First-principles data

formula  symmetry  case  functional  remark  result
AlRh2Sc3  P4/mmm, #123  (101) slab, 12.3 Å thin film  SG4  doubtful  average DOS within approximately ±0.2 eV of the Fermi level 0.655 states/eV per atom
Cu2ScMg  -  slab model of the (10-10) surface, ca. 11 Å thick, in the ordered crystal's own setting, outermost Cu sites occupied by Pd  HISS+SOC  -  average DOS within approximately ±0.2 eV of the Fermi level 0.476 states/eV per atom
AlGa2MgCa  -  slab model of the (100) surface, thickness ~11 Å, Ge replacing the outermost Al atoms  LDA  -  average DOS within approximately ±0.2 eV of the Fermi level 0.427 states/eV per atom
zirconium tritelluride (ZrTe3)  P2_1/m, #11  -  SCAN+rVV10  -  average DOS within approximately ±0.2 eV of the Fermi level 0.261 states/eV per atom
PtLa6Se5  C2/m, #12  (010) slab, 19.1 Å thin film  PBEsol  -  average DOS within approximately ±0.2 eV of the Fermi level 0.720 states/eV per atom
Co2Mn3  C2/c, #15  (001) slab, 5.8 Å thin film  r2SCAN  -  average DOS within approximately ±0.2 eV of the Fermi level 0.961 states/eV per atom; near-EF spin polarization -19.03 %; largest atomic spin magnetic moment 3.867 μB
Ni3Si4  R-3m  -  BLYP  -  average DOS within approximately ±0.2 eV of the Fermi level 0.311 states/eV per atom
Pd2Pt4V  C2/m, #12  (110) slab, 7.0 Å thin film  r2SCAN  -  average DOS within approximately ±0.2 eV of the Fermi level 0.586 states/eV per atom
MoW6  Fmmm, #69  -  LDA  -  average DOS within approximately ±0.2 eV of the Fermi level 0.514 states/eV per atom
Ti2ZrHfN4  P4mm, #99  -  r2SCAN+rVV10  -  average DOS within approximately ±0.2 eV of the Fermi level 0.385 states/eV per atom
Ru3TaGe2  P4/mmm, #123  (101) slab, 11.4 Å thin film  WC  -  average DOS within approximately ±0.2 eV of the Fermi level 0.533 states/eV per atom
W4TaTi3  Cmm2, #35  (100) slab, 6.3 Å thin film  HSE06  -  average DOS within approximately ±0.2 eV of the Fermi level 0.835 states/eV per atom
PdAu2Zn6  C2/m  (001) surface, 7.8 Å film  HSE06  -  average DOS within approximately ±0.2 eV of the Fermi level 0.249 states/eV per atom
PtTi  P4/mmm, #123  -  MS-PBEl  -  average DOS within approximately ±0.2 eV of the Fermi level 0.977 states/eV per atom; mean Fermi velocity ⟨vF⟩ 4.175 10⁵ m/s
β-BiFeO3  Pnma  (001) surface, 5.4 Å film  LDA  not the ground state  average DOS within approximately ±0.2 eV of the Fermi level 0.502 states/eV per atom; near-EF spin polarization -77.47 %; largest atomic spin magnetic moment 3.157 μB
Pt2V3Nb3  R32, #155  (10-10) slab, 10.1 Å thin film  vdW-DF  -  average DOS within approximately ±0.2 eV of the Fermi level 1.348 states/eV per atom
AlRu2Mo  P4/mmm, #123  -  vdW-DF3-opt1  -  average DOS within approximately ±0.2 eV of the Fermi level 0.590 states/eV per atom; mean Fermi velocity ⟨vF⟩ 4.875 10⁵ m/s
PdHf2Si2  C2/m, #12  -  r2SCAN-L  -  average DOS within approximately ±0.2 eV of the Fermi level 0.394 states/eV per atom
nickel monoboride (NiB)  I4_1/amd, #141  -  r2SCAN  -  average DOS within approximately ±0.2 eV of the Fermi level 0.552 states/eV per atom
PdY2Ca  P4/mmm, #123  (110) slab, 5.0 Å thin film  HSE06  -  average DOS within approximately ±0.2 eV of the Fermi level 0.806 states/eV per atom
Cu2Ni2Ru  R-3m, #166  (11-20) slab, 7.7 Å thin film  WC  -  average DOS within approximately ±0.2 eV of the Fermi level 1.211 states/eV per atom
Pd4AuIn  C2/m  (100) surface, 8.4 Å film  vdW-DF-C09  -  average DOS within approximately ±0.2 eV of the Fermi level 0.658 states/eV per atom
Zn2HfMg  Fm-3m, #225  (110) slab, 9.1 Å thin film  PBEsol  doubtful  average DOS within approximately ±0.2 eV of the Fermi level 0.614 states/eV per atom
ZrSrPI  R3m, #160  (11-20) slab, 4.0 Å thin film  PBEsol  -  average DOS within approximately ±0.2 eV of the Fermi level 1.038 states/eV per atom
Nb8V2Mo  -  (100) film, about 8 Å thick (on the ordered crystal's own axes), with W for the outermost V  LDA  doubtful  average DOS within approximately ±0.2 eV of the Fermi level 0.983 states/eV per atom
HfNiAs2  -  slab model of the (100) surface, ca. 10 Å thick, in the ordered crystal's own setting, outermost As sites occupied by P  PBEsol  -  average DOS within approximately ±0.2 eV of the Fermi level 0.752 states/eV per atom
NiEuGe3  I4mm, #107  (100) slab, 6.4 Å thin film  HSE06  -  average DOS within approximately ±0.2 eV of the Fermi level 0.341 states/eV per atom; near-EF spin polarization 3.60 %; largest atomic spin magnetic moment 6.934 μB
TcCs2Br4I2  I4/mmm, #139  (100) slab, 7.8 Å thin film  r2SCAN  -  average DOS within approximately ±0.2 eV of the Fermi level 1.598 states/eV per atom
PtSr2I  -  slab model of the (010) surface, ca. 9 Å thick, in the ordered crystal's own setting, outermost I sites occupied by Br  SOGGA  -  average DOS within approximately ±0.2 eV of the Fermi level 0.443 states/eV per atom
Ag2Te2Se  C2/m, #12  (100) slab, 10.4 Å thin film  mBEEF  -  average DOS within approximately ±0.2 eV of the Fermi level 0.398 states/eV per atom
Cd2Pr  -  slab model of the (10-10) surface, thickness ~9 Å, Li replacing the outermost Cd atoms  PBEsol+U+SOC  -  average DOS within approximately ±0.2 eV of the Fermi level 0.637 states/eV per atom; largest atomic spin magnetic moment 2.030 μB; largest absolute orbital contribution to an atom's magnetic moment 1.106 μB
AlAu4Mg2Sr  R-3m, #166  -  HSE06  -  average DOS within approximately ±0.2 eV of the Fermi level 0.350 states/eV per atom